Calculated properties

In on Hf's site near the interface of amorphous HfO2 on amorphous In3GaZn2O8, 0.7 Å into the amorphous HfO2 from interface 2, at a site bonded to 8 O by TASK (remark: one site in one model; one charge is only metastable; the glass itself may hold the carrier; the same calculation in HSE06 missed its lab check) => transition level above valence band of amorphous In3GaZn2O8 (0/-1) -0.15 eV